Calculated properties

| Formula | Space group | System | Method | Remark | Result |
|---|---|---|---|---|---|
| Si segregated to a substitutional site at the Σ5 (210)[001] STGB in fcc Cu | - | 1 Si/(0.14 nm² GB), tension ⊥ GB, T = 0 K, fixed lateral cell, 30-site bicrystal, min. width 3.6 Å, GB–GB distance 12 Å, ε vs. clean bicrystal length, tension > 0 | RPBE | - | normal traction at 0% strain 1.7 GPa; normal traction at 3% strain 5.9 GPa; normal traction at 6% strain 9.3 GPa |
| lone Ni adatom at a step of Pt(100) whose edge runs along a close-packed row | - | - | transition-state theory on r2SCAN+rVV10 | this method missed its lab check on barriers; the prefactor is assumed, and may be tenfold off | kex,down per path (T = 25 °C) 0.0053 s⁻¹; kex,down per path (T = 100 °C) 5.2 s⁻¹; kex,down per path (T = 250 °C) 13000 s⁻¹; kex,down per path (T = 400 °C) 1e+06 s⁻¹ |
| rutile SnO2 | P42/mnm | F on O's site next to Zn on Sn's site, charge 0, spin 1/2, about Cs symmetry, nucleus: Sn with 6 O at 1.99 to 2.16 Å, 2.16 Å from the atom with the most spin | DD-PBE0 on HSE06 geometries | - | N↑ − N↓ in the atom's Voronoi cell -0.006 electrons |
| α-cristobalite SiO2(101) with 4.9 single silanols per nm² | - | band of the O-H stretch of hydrogen-bonded OH bonded to Si (one mode per cell) at the reacting site after the step O-SiMe3* + AlCl3 → O-AlCl2* + SiMe3Cl (earlier: SiMe3(NMe2) binds at O-H and loses NMe2 as HNMe2), 1.6 nm² cell | r2SCAN+rVV10 | not checked against measurements; the product may have lower forms | infrared band strength per cell for out-of-plane polarisation 150 km/mol |
| amorphous mixed oxide of indium, gallium and zinc in the atomic proportions 1:4:1 | - | In atom (bonded to 4 O; 3.34 Å from the defect) at an O vacancy (charge +2; the missing O was bonded to 3 Ga; nearest metals Ga at 2.3 Å, Ga at 2.3 Å, Ga at 2.9 Å, Zn at 3.0 Å and Ga at 3.0 Å) | LAK on r2SCAN geometries | such values missed their lab check, which had only other elements; a learned potential made the glass; includes a lasting rearrangement of the glass | ¹¹⁵In nuclear quadrupole coupling constant (C_Q) -176 MHz |
| antipolar orthorhombic Pbca HfO2 with cation fractions of 9.38% gallium and 9.38% vanadium | - | unstressed, disorder represented by a single Hf26Ga3V3O64 quasirandom cell | DFT (PBEsol) | not checked against measurements | calculated Eg (counting any defect levels) 1.78 eV |
| wurtzite aluminum nitride | - | P_{Al}, C3v-symmetric defect, net charge 0 | DFT (r2SCAN) | - | average distance between the defect P atom and 3 neighboring N atoms 1.777 Å; net integrated spin magnetization 0 μ_B |
| gaseous Mo(O2CH)2 | - | name: bis(formato)molybdenum | binary-encounter-Bethe (BEB) theory on G0W0 levels//ωB97X-D3(BJ) | not checked against measurements | total electron ionization (EI) cross-section maximum 15.6 Å²; electron energy at which the ionization cross section peaks 88 eV |
| amorphous In-Ga oxide (In:Ga = 2:1) | - | O atom (neighbours Ga at 1.97 Å (which has 5 O), In at 2.17 Å (6 O), Ga at 2.18 Å (5 O), In at 2.19 Å (7 O)), defect-free, quenched sample 5, 1 eV broadening, energy scale calibrated to ZnO's measured peak | r2SCAN with a full core hole | not checked against measurements; a learned potential made the glass | σ_peak (O K-edge absorption, 1st of 2 peaks) 1.11 Mb; O K-edge absorption cross section at the 2nd of 2 peaks 0.70 Mb |
| N_O with added H near the a-HfO2/a-InGa3Zn2O8 interface | - | within non-crystalline InGa3Zn2O8, 0.6 Å from interface no. 1 | hybrid DFT (HSE06) | one site in one model; the glass itself may hold the carrier; the passivant doesn't stay bonded at the defect; includes a wider rearrangement of the stack; an unsure charge correction; this method missed its lab check | +6/+5 CTL referenced to the VBM of amorphous InGa3Zn2O8 1.93 eV |
| amorphous mixed oxide of indium, gallium and zinc in the atomic proportions 2:3:1 | - | Ga atom (bonded to 4 O; to 5 O without the defect; 3.16 Å from the defect) at an O vacancy with one H 2.9 Å away (charge -1; as H on metal; the missing O was bonded to 2 In and 2 Ga; the metals nearest to the vacant site are Zn at 0.9 Å, In at 2.2 Å, In at 2.4 Å, Ga at 2.6 Å and Zn at 3.4 Å) | LAK on r2SCAN geometries | such values missed their lab check; a learned potential made the glass; metals trap two of the electrons, and in HSE06 such forms are almost never as stable as charge +1; the sign means little, as η is near 1 | ⁷¹Ga QCC (C_Q) -10.6 MHz |
| amorphous InGaZnO4 (cooled at 270 K/ps) | - | Zn atom (bonded to 4 O; 2.65 Å from the defect) at interstitial H (charge -1; as a hydroxyl; nearest metals In at 2.4 Å, In at 2.6 Å, Zn at 2.6 Å, Zn at 2.8 Å and Ga at 2.9 Å) | HSE06 on r2SCAN geometries | such values missed their lab check; a learned potential made the glass; it may ionize in a larger cell; metals trap two of the electrons, and in HSE06 such forms are almost never as stable as charge +1; includes a lasting rearrangement of the glass; the sign means little, as η is near 1 | ⁶⁷Zn quadrupolar coupling constant C_Q -26.4 MHz |
| amorphous mixed oxide of indium, gallium and zinc in the atomic proportions 1:3:6 | - | Zn atom (bonded to 4 O; to 5 O without the defect; 2.52 Å from the defect) at an O vacancy (charge +2; the missing O was bonded to 2 Ga and 1 Zn; nearest metals Ga at 2.0 Å, Zn at 2.5 Å, Zn at 3.1 Å, Ga at 3.2 Å and Zn at 3.4 Å) | DFT (r2SCAN) | such values missed their lab check; a learned potential made the glass; includes a lasting rearrangement of the glass; the sign means little, as η is near 1 | ⁶⁷Zn quadrupolar coupling constant C_Q -18.0 MHz; electric field gradient asymmetry parameter 0.91 |
| Ru(tmm)(CO)3 adsorbed on Ru(10-15) precovered with 11.8 H per nm² | - | 1.69 nm² cell, tmm: trimethylenemethane | rev-vdW-DF2 | this method missed its lab check on clean surfaces; a ligand is bound by another atom than usual; it may split as it lands | ΔΔE_ads vs. clean surface (positive = weaker binding) 1.29 eV |
| CO adsorbed on GaN(10-10), with one NH2 on each top Ga and one H on each top N | - | coverage 1.01 per nm², intact | r2SCAN+rVV10 | at best metastable, as a reacted form is lower in r2SCAN+rVV10 | min. nonbonded d(C···H), C in adsorbate, H in surface 2.61 Å; maximum change in C–O bond length upon adsorption 0.002 Å |
| MgO | Fm-3m | Sc on Mg's site, charge 0, spin 1/2, about D4h symmetry, nucleus: O with 6 Mg at 2.09 to 2.11 Å, 4.71 Å from the atom with the most spin, mean of 8 alike | PBEsol on HSE06 geometries | not a gapped ground state in this method | Fermi contact hyperfine coupling a_iso of ¹⁷O -15.2 MHz; anisotropic part b of the ¹⁷O hyperfine interaction (A∥ = a_iso + 2b) -0.09 MHz; CQ(¹⁷O) 0.09 MHz; N↑ − N↓ in the atom's Voronoi cell 0.003 electrons |